First-principles data

Compound & Case & Method & Remark & Bader charge of the reacting O atom at the transition state [e] & Bader charge of the reacting Al atom at the transition state [e] & Bader charge of the reacting C atom at the transition state [e] & Bader charge of the reacting N atom at the transition state [e] \\
\hline
α-cristobalite SiO$_{2}$(101) with single silanols (one OH per surface Si) at 4.9 per nm² & reaction O-AlMeCl* + NH3 → O-AlCl(NH2)* + CH4 (co-reactant's ligand exchange; following O-H* + AlMe2Cl → O-AlMeCl* + CH4; the grafted Al is bonded to one O and one OH of the surface), 1.63 nm² supercell & r2SCAN+rVV10 & the saddle covers only part of the step & -1.55 & 2.53 & -0.69 & -1.40 \\